Formula; Symmetry; Functional; Result
Li₂WO₄·H₂O; No. 9; HSE06; "calculated smallest direct gap 6.80 eV; calculated SOC-corrected band gap 6.71 eV"
NaNi₂Al₂Ge₂SbO₁₂; No. 5; r²SCAN+U; calculated smallest direct gap 2.94 eV